Computed values

Task: estimate the r2SCAN result for BaSr₃Ge₂Se₈ in Pm.
Answer: volume 29.5 Å³ per atom

Q: What does HSE06 give for HfTaPt₁₀ in C2/m?
A: The volume is 15.6 Å³ per atom.

Q: What does PBEsol give for Ag₂ScF₅ in Immm?
A: The volume is 14.2 Å³ per atom.

Task: estimate the OFR2 result for Sr₂CaTe₃ in P3̄m1.
Answer: volume 34.6 Å³ per atom